Computed values

We ran SevenNet-l3i5 (machine-learned potential) on AuK3O2 in Ibam (keeping the K3AgO2 lattice) (remark: without LO-TO splitting) and found that its highest optical phonon frequency at Γ is 395 cm⁻¹.